Simulation summary

crystal  space group  case  functional  calculated Eg [eV]
hexagonal Al₃YC₃  P6₃/mmc  -  r2SCAN meta-GGA  0.22
Cu2ZnGeTe3.75S0.25  I-4  random alloy  HSE06 hybrid DFT  0.60
MgS₀.₂₄₄Se₀.₇₅₆  F-43m  random alloy  HSE06 hybrid DFT  3.78
Ca₀.₂Sr₁.₈CuO₃  Immm  random alloy  HSE06 hybrid DFT  3.13
tetragonal cupric chromite (CuCr₂O₄)  I4₁/amd  -  r2SCAN meta-GGA  0.26
Sr₂V₀.₂₅Sn₀.₇₅O₄  I4/mmm  random alloy  HSE06 hybrid DFT  2.99
InTa0.25Nb0.75O4  P2/c  random alloy  HSE06 hybrid DFT  4.88
Al0.246Ga0.754P  F-43m  random alloy  HSE06 hybrid DFT  2.28